clean Si(001)-2×1, reaction P(SiH3)3(g) → P(SiH3)2* + SiH3* (dissociative adsorption; the two halves go to the two atoms of one dimer) at whichever two nearby dimer atoms give the lowest path (bare Si and bare Si), 2.36 nm² cell by transition-state theory on r2SCAN+rVV10 (remark: this method missed its lab check on barriers; a lower path may exist) => log10 of the rate constant of crossing the barrier in s⁻¹ (from the adsorbed state, 400 °C) 10.1, log10 of the rate constant of crossing the barrier in s⁻¹ (from the adsorbed state, 600 °C) 10.8, log10 of the rate constant of crossing the barrier in s⁻¹ (from the adsorbed state, 800 °C) 11.2, log10 of the rate constant of crossing the barrier in s⁻¹ (from the adsorbed state, 1000 °C) 11.5
hydroxylated (101) surface of α-cristobalite SiO₂, 4.9 OH nm⁻², all single silanols, reaction O-SiMe3* + SiH2Cl2 → O-SiH2Cl* + SiMe3Cl (inhibitor's displacement; following O-H* + SiMe3(NMe2) → O-SiMe3* + HNMe2; the grafted Si is bonded to one O of the surface), 1.63 nm² surface cell by transition-state theory on r2SCAN+rVV10 (remark: not checked against measurements) => log10 of the rate constant of crossing the barrier in s⁻¹ (from the adsorbed state, 300 °C) -8.9, log10 of the rate constant of crossing the barrier in s⁻¹ (from the adsorbed state, 400 °C) -6.1
H-covered Si(001)-2×1, with its top two layers of Ge, reaction H* + H* → H2(g) (recombinative desorption) at neighbouring atoms of two dimers in one row (Ge-H and Ge-H), 2.36 nm² surface cell by transition-state theory on HSE06-D3(BJ)//r2SCAN+rVV10 (remark: r2SCAN+rVV10 missed its lab check on barriers) => log10 of the rate constant of crossing the barrier in s⁻¹ (400 °C) 1.7, log10 of the rate constant of crossing the barrier in s⁻¹ (600 °C) 4.7, log10 of the rate constant of crossing the barrier in s⁻¹ (800 °C) 6.5, log10 of the rate constant of crossing the barrier in s⁻¹ (1000 °C) 7.8